With r2SCAN+D3(BJ), we obtain for rhombohedral ordered InP0.5Sb0.5 (R3m) (at 8 GPa) a DOS near E_F (about ±0.2 eV) of 0.016 states/eV per atom. With DFT (r2SCAN), we obtain for cubic NiSi (Fm-3m) a DOS near E_F (about ±0.2 eV) of 0.551 states/eV per atom and an average v_F of 8.403 10⁵ m/s. With DFT (LDA), we obtain for tetragonal ordered Hf0.4Zr0.6N (I4/mmm) a DOS near E_F (about ±0.2 eV) of 0.317 states/eV per atom. Calculations on orthorhombic ordered NbAs0.5P0.5 (Imm2) (+1% biaxial strain in the (001) plane, other dimensions held) with DFT-PBEsol (remark: doubtful) yield a DOS near E_F (about ±0.2 eV) of 0.188 states/eV per atom. With DFT-PBEsol, we obtain for hexagonal BFeV (P-62m) a DOS near E_F (about ±0.2 eV) of 0.825 states/eV per atom and a spin polarisation near the Fermi level of 22.60 %. Calculations on Fe2CoPdB2 (Cm) (on the lattice of Fe2CoNiB2) with DFT-PBEsol yield a DOS near E_F (about ±0.2 eV) of 0.875 states/eV per atom, a spin polarisation near the Fermi level of -41.41 % and a maximum local spin moment of 1.817 μB. With DFT (r2SCAN), we obtain for hexagonal Cu2Mg (P6/mmm) (remark: doubtful) a DOS near E_F (about ±0.2 eV) of 0.375 states/eV per atom and an average v_F of 9.072 10⁵ m/s. Calculations on ZrSiTe (P4/nmm) with rev-vdW-DF2 yield a DOS near E_F (about ±0.2 eV) of 0.210 states/eV per atom. With BLYP, we obtain for B2 AlNi (Pm-3m) a DOS near E_F (about ±0.2 eV) of 0.398 states/eV per atom and an average v_F of 7.305 10⁵ m/s. With DFT-PBEsol, we obtain for rhombohedral COTi2 (R-3m) (-2% biaxial strain in the (11-20) plane) a DOS near E_F (about ±0.2 eV) of 0.392 states/eV per atom, an E(ε) − E(0) of 12.93 meV per atom and an average in-plane stress (σ_xx + σ_yy)/2 (tensile > 0) of -10.59 GPa. With DFT-PBEsol, we obtain for orthorhombic Co3Fe4Ni (Cmmm) (-1.5% uniaxial strain along [010]) a DOS near E_F (about ±0.2 eV) of 0.975 states/eV per atom, a spin polarisation near the Fermi level of -69.17 % and a maximum local spin moment of 2.809 μB. With SCAN, we obtain for TaCu (P-6m2) a DOS near E_F (about ±0.2 eV) of 0.594 states/eV per atom and an average v_F of 5.239 10⁵ m/s. Calculations on NbCo2Ru (P4/mmm) with DFT (r2SCAN) yield a DOS near E_F (about ±0.2 eV) of 0.919 states/eV per atom and an average v_F of 3.498 10⁵ m/s. Calculations on Li3Zn (Fm-3m) with DFT-PBEsol yield a DOS near E_F (about ±0.2 eV) of 0.454 states/eV per atom and an average v_F of 7.434 10⁵ m/s. With LAK, we obtain for PdNi3Ge2Si2 (Pm) a DOS near E_F (about ±0.2 eV) of 0.259 states/eV per atom. With DFT (r2SCAN), we obtain for PbSi2CGe2 (Imm2) a DOS near E_F (about ±0.2 eV) of 0.363 states/eV per atom.